First-principles data

PET-OMAD-S (machine-learned potential) gives SrNiCl6 [R-3] a C11 of 36.86 GPa, a C12 of 25.19 GPa, a C13 of 22.84 GPa, a C33 of 51.50 GPa and a C44 of 11.82 GPa. DFT-PBEsol gives monoclinic MnCo₂Pt₈ intermetallic [C2/m] (ε_biax = -1% in the (100) plane) a lattice parameter a of 13.94 Å, a cell length b of 3.801 Å, a cell length c of 6.019 Å, a ρ of 18.68 g/cm³, a mean distance to the closest neighbouring atom of 2.643 Å and a minimum first-shell coordination distance d_min of Mn of 2.690 Å. evGW0@r²SCAN gives monoclinic O9 Si4 Sn1 [C2] (under an applied pressure of 3 GPa) a theoretical Eg of 5.52 eV. DFT-PBEsol gives tetragonal Br2 I4 K2 Zr1 [I4/m] a theoretical smallest valence-to-conduction band gap at the same k-point of 1.906 eV. hybrid DFT (HSE06) predicts that orthorhombic Cu2 Ge1 Te4 Zn1 [Ama2] has a DOS near EF (about ±0.4 eV) of 0.230 states/eV per atom. DFT-PBEsol predicts that hexagonal MgZn₅ intermetallic [P6̄2m] (in the AuZn₅ lattice) has a DOS near EF (about ±0.2 eV) of 0.245 states/eV per atom. DFT-PBEsol gives tetragonal Co₄Fe₃Ni intermetallic [P4̄m2] (under an applied pressure of 6 GPa) a volume change of -2.614 %. r²SCAN+D3(BJ) gives Ti3S4SeTe [P3m1] (at 8 GPa) a volume change of -12.78 %. hybrid DFT (HSE06) predicts that hexagonal barium rhodium germanide (BaRh₃Ge₂) [P6/mmm] (remark: doubtful) has a DOS near EF (about ±0.2 eV) of 0.229 states/eV per atom. hybrid DFT (HSE06) gives monoclinic Al1 B1 P1 Sb1 [Pm] (ε_biax = -1% in the (001) plane) a theoretical Eg of 0.00 eV. DFT (r2SCAN) gives tetragonal yttrium copper antimonide (Y₂Cu₄Sb₅) [I4/mmm] a lattice parameter a of 4.298 Å, a cell length c of 25.69 Å, a ρ of 7.284 g/cm³ and a mean distance to the closest neighbouring atom of 2.793 Å. HISS predicts that tetragonal Ca₂Rh intermetallic [I4/mmm] (remark: doubtful) has a mean Fermi speed of 8.811 10⁵ m/s. HSE12 predicts that rhombohedral PdAgSn₆ intermetallic [R3̄] has an average volume per atom of 24.8 Å³ per atom. DFT (r2SCAN) gives tetragonal MnTiMoCo intermetallic [P4mm] (remark: doubtful) a DOS near EF (about ±0.2 eV) of 0.598 states/eV per atom, a mean Fermi speed of 3.500 10⁵ m/s, a degree of spin polarisation around EF of -20.72 % and a maximum spin magnetic moment on a single atom of 2.664 Bohr magnetons. DFT (r2SCAN) predicts that hexagonal Zr₃Sn intermetallic [P6₃/mmc] (remark: doubtful: the cell is unstable against strain in DFT) has a C11 of 50.24 GPa, a C12 of 192.9 GPa, a C13 of 69.74 GPa, a C33 of 193.5 GPa and a C44 of 35.83 GPa. DFT (r2SCAN) predicts that tetragonal CoPt₂Ni₅ intermetallic [I4/mmm] (-1.5% strain applied along the [001] axis) has a DOS near EF (about ±0.2 eV) of 0.972 states/eV per atom, a degree of spin polarisation around EF of -64.67 % and a maximum spin magnetic moment on a single atom of 2.114 Bohr magnetons. PBEsol+DMFT predicts that orthorhombic C1 Cr2 O4 Ti2 Zr1 [Imm2] has a long-time d-shell moment in the paramagnet (maximum over sites) of 3.067 Bohr magnetons and a max. d-shell μ_inst of 3.431 Bohr magnetons. HSE06+D3 predicts that C10H10Au2Cl2N2S2 [P-1] has a theoretical smallest valence-to-conduction band gap at the same k-point of 3.124 eV. DFT-PBEsol gives trigonal Cd2 Se5 Sn4 Te1 [P3m1] an average volume per atom of 25.8 Å³ per atom. DFT (r2SCAN) gives tetragonal Co₂Al₃ intermetallic [I4/mmm] a lattice parameter a of 2.924 Å, a cell length c of 14.20 Å, a ρ of 5.438 g/cm³ and a mean distance to the closest neighbouring atom of 2.432 Å. GW (G0W0@r²SCAN) predicts that orthorhombic Ga6 O1 S2 Se6 [Imm2] (in the Al₆S₂OSe₆ lattice) has a theoretical Eg of 3.11 eV. DFT-PBEsol gives monoclinic Ga2 S7 Si2 [C2/m] (remark: doubtful) a one-third of the trace of the high-frequency dielectric tensor of 7.864 and a long-wavelength index of refraction (isotropic average) of 2.804. PET-OMat-S (machine-learned potential) predicts that Mn2FeNi2CoAl2 [P-4m2] (on the lattice of Mn2FeIr2CoAl2) has a C44 of 102.1 GPa, an isotropic Poisson ratio (VRH) of 0.240, a polycrystalline longitudinal elastic wave velocity vl of 5.634 km s⁻¹, a speed of sound (shear waves, polycrystal) of 3.297 km s⁻¹ and a Debye temperature from elastic constants of 465.9 K. DFT (LDA) predicts that tetragonal Al2 Mg1 Si1 Zn1 [I4mm] (+3% strain applied along the [110] axis) has a DOS near EF (about ±0.2 eV) of 0.324 states/eV per atom, an E_strain of 3.324 meV/atom and a tension-positive uniaxial stress of 2.078 GPa. HISS predicts that monoclinic C2 N2 O6 S2 [C2/c] (under an applied pressure of 3 GPa) has a theoretical smallest valence-to-conduction band gap at the same k-point of 6.048 eV. DFT-PBEsol gives KAlTe2 [Immm] an E_f of -0.68 eV per atom. DFT-PBEsol gives Na2PdSe2 [Cmc21] a Debye temperature from elastic constants of 202.5 K. hybrid DFT (HSE06) predicts that monoclinic Cd3 Cl3 P1 [Pm] has a bulk modulus B0 of 20 GPa. DFT-PBEsol gives orthorhombic Nb₆Cr₅Ni intermetallic [Immm] (-3.6% [001] uniaxial strain, lateral dimensions fixed) a DOS near EF (about ±0.4 eV) of 0.905 states/eV per atom, an E_strain of 18.64 meV/atom and a tension-positive uniaxial stress of -12.19 GPa. AM05 predicts that tetragonal C3 Hf3 N2 Ta2 [I4/mmm] has a DOS near EF (about ±0.2 eV) of 0.303 states/eV per atom. SCAN gives tetragonal Nb₄Ru₅Al intermetallic [P4/mmm] (remark: doubtful: it includes the strain energy of another functional's geometry) an E_f of -0.40 eV per atom. hybrid DFT (HSE06) gives tetragonal MnPt₆Ni intermetallic [P4/mmm] (remark: doubtful: it includes the strain energy of another functional's geometry) an E_f of -0.39 eV per atom.